Q: What does hybrid DFT (HSE06) give for Sc2ZrCoCu2Al3 (space group Amm2)?
A: The volume is 16.4 Å³/atom.

Task: estimate the DFT (PBEsol) result for the intermetallic Fe2Al(0001) surface (space group P-3m1) (5.1 Å thick film).
Answer: density of states within about 0.2 eV of the Fermi level 0.758 states/eV per atom, spin polarisation near the Fermi level -4.61 %, largest spin moment on one atom 2.322 μB, magnetocrystalline anisotropy (positive for an easy axis) 0.110 meV/atom, magnetocrystalline anisotropy per area of the film (positive for an easy axis) 0.764 mJ/m² and orbital moment of the most magnetic element 0.059 μB

Q: What does r2SCAN+SOC give for the Si_Ga defect in Rh2Ga2Ge (rhodium gallium germanide) (space group P-3m1) (sublattice concentration 1/12) (remark: doubtful: it includes the strain energy of another functional's geometry)?
A: The substitution energy is -0.05 eV.

Task: estimate the DFT (LDA) result for the dittmarite-type KH2NiPO5(100) surface (11.0 Å thick film).
Answer: ionization potential 5.10 eV

Task: estimate the DFT (PBEsol) result for the (110) facet of CsAuC2 (cesium gold carbide) (space group P4/mmm) (6.7 Å thick film).
Answer: ionization potential 4.52 eV

Q: What does N12 give for a neutral Ti-on-Al antisite in TiMn2Al (space group Fm-3m) (32-atom cell, from the pure elements) (remark: doubtful: it includes the strain energy of another functional's geometry)?
A: The formation energy is 0.46 eV.

Task: estimate the DFT (r2SCAN) result for the neutral H_i defect in YInAl2N4 (yttrium indium aluminum nitride) (space group I-4) (40-atom cell, chemical potentials of the pure elements).
Answer: formation energy 1.50 eV

Q: What does hybrid DFT (HSE06) give for the T-YNbO4(001) surface (5.4 Å thick film)?
A: The electron affinity is 2.38 eV.

Task: estimate the PBEsol+DMFT result for the Si_Ge defect in Zr3RuAl3Ge2 (zirconium ruthenium aluminum germanide) (space group P31m) (sublattice concentration 1/6).
Answer: largest lasting moment of a d shell in the paramagnet 0.065 μB and largest instantaneous moment of a d shell 1.421 μB

Task: estimate the DFT (r2SCAN) result for Ag substituting for Ta (site 1 of 2) in SrTa4O11 (space group P6322) (1 in 8).
Answer: calculated widest gap near the Fermi level 2.819 eV and calculated gap between filled and empty levels 1.027 eV

Task: estimate the hybrid DFT (HSE06) result for the neutral V_Sc defect in MgScCo4B4 (magnesium scandium cobalt boride) (space group P4/mmm) (40-atom cell, chemical potentials of the pure elements) (remark: doubtful: it includes the strain energy of another functional's geometry).
Answer: formation energy 4.68 eV

Q: What does hybrid DFT (HSE06) give for a thin (010)-oriented layer of intermetallic Pd8AgZn2 (around 10 Å in thickness, indices relative to the ordered structure's axes, outermost Pd exchanged for Au)?
A: The calculated band gap is 0.00 eV.

Task: estimate the PET-OMat-S+D3(BJ) (machine-learned potential) result for Hg4Zn4SeSTe6 (space group P1).
Answer: shear modulus (Hill average) 15.67 GPa, Young's modulus (Hill average) 42.16 GPa, highest zone-centre vibration of the computed cell 271.5 cm⁻¹, energy of mixing from Hg2Zn2STe3 and Hg2Zn2SeTe3 in the Cm structure -0.063 meV/atom, Poisson's ratio (Hill average) 0.345 and longitudinal speed of sound in a polycrystal 3.126 km/s

Task: estimate the DFT (PBEsol) result for the neutral V_Ba defect in BaCuN (barium copper nitride) (space group P42/mmc) (24-atom cell, chemical potentials of the pure elements).
Answer: formation energy 3.62 eV

Task: estimate the HSEsol result for Hf substituting for Ta (site 1 of 2) in 4Hc-TaSe2 (space group P63mc) (1 in 16) (remark: doubtful: the cells may differ in a second way, such as a distortion that only some of them made, so their differences needn't come from the stated change).
Answer: density of states within about 0.4 eV of the Fermi level 0.411 states/eV per atom

Task: estimate the DFT (PBEsol) result for NbMoHf2O8 (niobium molybdenum hafnium oxide) (space group C222).
Answer: magnetic moment 0.23 μB/atom

Q: What does r2SCAN+D3(BJ) give for the As_S defect (site 4 of 6) in Sn2S3Se (space group P3m1) (sublattice concentration 1/18)?
A: The net spin moment of the cell is 1 μB and the largest spin moment on one atom is 0.296 μB.

Task: estimate the DFT (PBEsol) result for Cu2Fe2Co2SnGe3 (space group Pmm2).
Answer: mean distance from Sn to its 6 nearest neighbours 2.550 Å

Task: estimate the DFT (r2SCAN) result for Ag4Te11SI4 (space group P1) (distant dopant pair).
Answer: interaction energy of the pair (negative for attraction) -0.039 eV

Task: estimate the DFT (r2SCAN) result for Mg2Si (magnesium silicide) (space group P4/nmm).
Answer: lattice constant a 4.157 Å, lattice constant c 6.877 Å, density 2.143 g/cm³, mean distance to the nearest neighbour 2.684 Å and shortest distance between two atoms 2.667 Å
Measurements on Mg2Si (Fm-3m) find a density of 1.9 g/cm³.

Q: What does hybrid DFT (HSE06) give for the (110) facet of Zr3RuO (zirconium ruthenium oxide) (space group Cmcm) (6.3 Å thick film)?
A: The calculated band gap is 0.00 eV.

Q: What does DFT (PBEsol) give for the Br_Te defect in Ag3SiTe4 (space group I-42m) (sublattice concentration 1/16)?
A: The substitution energy is -0.58 eV.

Q: What does hybrid DFT (HSE06) give for intermetallic Zr2PtNi (space group Pmn21)?
A: The volume is 17.8 Å³/atom.

Task: estimate the hybrid DFT (HSE06) result for the neutral V_Zn defect in intermetallic MnAgZn (space group P4/nmm) (24-atom cell, chemical potentials of the pure elements) (remark: doubtful: it includes the strain energy of another functional's geometry).
Answer: formation energy -12.30 eV